DFT results

According to harmonic transition-state theory on optB88-vdW//rev-vdW-DF2, the reaction Ru(acac)3* → Ru(acac)2* + acac* on Al/Ru-terminated RuAl(110) (acac: acetylacetonate) (remark: the same calculation in rev-vdW-DF2 missed its lab check on barriers) has a 200 °C forward rate constant, log10(k/s⁻¹) of 6.9, a 300 °C forward rate constant, log10(k/s⁻¹) of 7.9, a 400 °C forward rate constant, log10(k/s⁻¹) of 8.5, a 300 °C reverse rate constant per site at unit coverages, log10(k/s⁻¹) of 2.1 and a log10 of the reactive sticking probability at 300 °C of 0.0.